Simulation summary

At the PET-MAD-S 1.6+D3(BJ) (machine-learned potential) level, SrN3F [P21/m] shows a formation energy from the elements of -1.5 eV per atom.
At the PET-OMat-S (machine-learned potential) level, MgHgSe2 [P-4m2] (+1.2% biaxial strain in the (001) plane) shows a V/N of 29 Å³ per atom.
According to r2SCAN meta-GGA, delafossite AgAlO2 [R-3m] (-1.6% biaxial strain in the (0001) plane) has an εzz (z normal to the (0001) plane) of 0.422 %.
At the LDA (VWN) level, Sb4Se4TeS [P2/m] (remark: doubtful: it includes the strain energy of another functional's geometry) shows a mixing energy relative to Sb2Se2Te and Sb2Se2S in the R-3m structure of 20.16 meV/atom.
According to GGA-PBEsol, MgCu5 [Cmmm] (on the lattice of MgNi5) has a DOS near EF (about ±0.2 eV) of 0.295 states/eV per atom.
At the optPBE-vdW level, InSn [P4/mmm] shows a (ρλ)_c of 9.892 10⁻¹⁶ Ω m².
According to vdW-DF-C09, Fe5Rh [C2/m] (remark: doubtful: it includes the strain energy of another functional's geometry) has a formation energy from the elements of 0.0 eV per atom.
At the HSE06 hybrid DFT level, Zn2GeSiN4 [I-42m] (-3% uniaxial strain along [001], other dimensions held) shows a calculated band-gap energy of 3.5 eV.
At the r²SCAN+D3(BJ) level, As4S5 [P21] shows a hole conductivity effective mass (directional harmonic mean) of 1.292 m_0.
According to GGA-PBEsol, In4NAs3 [P3m1] (at 6 GPa) has a minimum optical phonon frequency ω_min at the Γ point (imaginary modes negative) of 19.07 cm^-1.
According to DFT-LDA, CaIrGa3 [I4mm] has a V/N of 18 Å³ per atom.
According to DFT-LDA, CsWBr6 [R-3m] has a DOS near EF (about ±0.2 eV) of 1.010 states/eV per atom.
At the PET-OMat-S (machine-learned potential) level, PdNi2AgSn2 [Cmmm] shows a V/N of 18 Å³ per atom.
At the SCAN+rVV10 level, LiMgP [R-3m] shows a me* of 0.32 m_0.
At the HSE06+D3 level, Bi2OS2 [P4/nmm] (+1% biaxial strain in the (001) plane) (remark: without LO-TO splitting) shows a highest-frequency Γ mode without LO–TO splitting of 490 cm^-1.
At the PET-OMat-S (machine-learned potential) level, BeMn3Se4 [R3m] (remark: not the ground state; without LO-TO splitting) shows a highest-frequency Γ mode without LO–TO splitting of 492 cm^-1.
According to DFT-LDA, Ga2Al3N3P2 [R3m] has a V/N of 14 Å³ per atom.
According to r2SCAN meta-GGA, FeSi-type RuSi (+0.75% biaxial strain in the (001) plane) has a V/N of 13 Å³ per atom.
According to MACE-MPA-0 (machine-learned potential), Sc2GaAlN4 [I-4] (remark: without LO-TO splitting) has a highest-frequency Γ mode without LO–TO splitting of 612 cm^-1.
According to HSE06 hybrid DFT, MgHg2Te3 [Imm2] (at 2 GPa) has a unit cell dimension a of 4.570 Å, a cell length b of 13.63 Å, a lattice constant c of 6.400 Å, a ρ of 6.731 g/cm³, a mean NN distance of 2.766 Å and a shortest Hg–X distance (X in the first shell) of 2.796 Å.
According to rVV10, I [P2/c] (-1% biaxial strain in the (001) plane) has a maximum distance from I to its first-shell neighbors of 3.005 Å and an εzz (z normal to the (001) plane) of 1.322 %.
According to GGA-PBEsol, Ta2Nb2CN [P3m1] (+2% biaxial strain in the (0001) plane) (remark: without LO-TO splitting) has a highest-frequency Γ mode without LO–TO splitting of 627 cm^-1.
At the r2SCAN meta-GGA level, Sc2SSe2 [Immm] shows a transverse sound velocity vt of the polycrystalline aggregate of 3.065 km/s and an elastic-constant Debye temperature TD of 353.9 K.
According to HSE06 hybrid DFT, CaScCu2Sn2 [P-3m1] has a minimum optical phonon frequency ω_min at the Γ point (imaginary modes negative) of 63.46 cm^-1.